Computed values

Calculations on a vacancy of As in zinc-blende GaAs in F-43m (net spin 0 μB at charge +1 and 1 μB at charge 0) with DD-r²SCAN (remark: one charge is never the lowest (negative U); such values missed their lab check) yield an energy released on relaxing charge state +1 from the equilibrium geometry of charge state 0 to its own of 0.39 eV, an electron–phonon coupling strength (Huang–Rhys factor) in charge state +1, from the geometry of charge state 0 of 32, an effective harmonic phonon energy of the q = +1 potential energy curve in the +1/0 configuration coordinate diagram of 12 meV, an energy released on relaxing charge state 0 from the equilibrium geometry of charge state +1 to its own of 0.48 eV, an electron–phonon coupling strength (Huang–Rhys factor) in charge state 0, from the geometry of charge state +1 of 38 and an effective harmonic phonon energy of the q = 0 potential energy curve in the +1/0 configuration coordinate diagram of 13 meV.
With DD-r²SCAN, we obtain for a phosphorus-for-oxygen substitution (PO) in alpha-quartz SiO₂ (total magnetization (μB): 1 for q = +2, 2 for q = +1, metastable minimum for q = +2) (remark: it has rearranged away from the named sites; the spin is unsure; such values missed their lab check) an energy released on relaxing charge state +2 from the equilibrium geometry of charge state +1 to its own of 2.72 eV and an energy released on relaxing charge state +1 from the equilibrium geometry of charge state +2 to its own of 3.14 eV.
Calculations on a phosphorus-for-hafnium substitution (PHf) in monoclinic HfO₂ in P2₁/c, monoclinic (total magnetization (μB): 0 for q = +1, 1 for q = 0, metastable minimum for q = +1) with HISS (remark: one charge is never the lowest (negative U); such values missed their lab check) yield an energy released on relaxing charge state +1 from the equilibrium geometry of charge state 0 to its own of 3.19 eV.
With DD-r²SCAN, we obtain for As on N's site in beta-Si3N4 in P63/m (on the N site with 3 Si neighbours at a mean 1.74 Å, net spin 0 μB at charge 0 and 1 μB at charge -1) (remark: one charge is never the lowest (negative U); from an extrapolated curve; such values missed their lab check) an energy released on relaxing charge state -1 from the equilibrium geometry of charge state 0 to its own of 1.79 eV and an electron–phonon coupling strength (Huang–Rhys factor) in charge state -1, from the geometry of charge state 0 of 35.
Calculations on a silver-for-titanium substitution (AgTi) in rutile TiO₂ in P4₂/mnm, tetragonal (total spin moment of 0 μB in the +1 charge state and 1 μB in the 0 charge state) with HSE (remark: the same atoms are lower as another defect; depends on the cell's size; such values missed their lab check) yield an energy released on relaxing charge state +1 from the equilibrium geometry of charge state 0 to its own of 0.81 eV, an electron–phonon coupling strength (Huang–Rhys factor) in charge state +1, from the geometry of charge state 0 of 20, an effective harmonic phonon energy of the q = +1 potential energy curve in the +1/0 configuration coordinate diagram of 31 meV, an energy released on relaxing charge state 0 from the equilibrium geometry of charge state +1 to its own of 0.92 eV, an electron–phonon coupling strength (Huang–Rhys factor) in charge state 0, from the geometry of charge state +1 of 22 and an effective harmonic phonon energy of the q = 0 potential energy curve in the +1/0 configuration coordinate diagram of 34 meV.
Calculations on a pair made of an arsenic-for-nitrogen substitution and a gallium vacancy (AsN–VGa) in wurtzite GaN (total spin moment of 1 μB in the 0 charge state and 0 μB in the -1 charge state) with HSE (remark: the same atoms are lower as another defect; it has rearranged away from the named sites; one charge is never the lowest (negative U); such values missed their lab check) yield an energy released on relaxing charge state 0 from the equilibrium geometry of charge state -1 to its own of 1.69 eV and an energy released on relaxing charge state -1 from the equilibrium geometry of charge state 0 to its own of 0.89 eV.
With r²SCAN+rVV10 with HSE06 band edges, we obtain for a chromium-for-molybdenum substitution (CrMo) in 2H-MoSe₂ in P6₃/mmc, hexagonal (remark: a lower state may be missing; unreliable, as a larger cell changes the relaxation energy greatly; this method missed its lab check on levels) a reorganisation energy λ for hole capture by a centre of charge -1 of 0.08 eV.
With r²SCAN, we obtain for an oxygen divacancy (VO–VO) in InGaZnO₄ in P2/m, monoclinic (no cation disorder, O site with first shell of 1 Ga + 3 In at mean distance 2.15 Å and O site with first shell of 1 Ga + 3 In at mean distance 2.15 Å, net spin moment 1 μB in charge state +3 and 0 μB in charge state +2) (remark: one charge is never the lowest (negative U); such values missed their lab check) an energy released on relaxing charge state +3 from the equilibrium geometry of charge state +2 to its own of 0.85 eV, an electron–phonon coupling strength (Huang–Rhys factor) in charge state +3, from the geometry of charge state +2 of 39, an effective harmonic phonon energy of the q = +3 potential energy curve in the +3/+2 configuration coordinate diagram of 17 meV, an energy released on relaxing charge state +2 from the equilibrium geometry of charge state +3 to its own of 0.77 eV, an electron–phonon coupling strength (Huang–Rhys factor) in charge state +2, from the geometry of charge state +3 of 32 and an effective harmonic phonon energy of the q = +2 potential energy curve in the +3/+2 configuration coordinate diagram of 18 meV.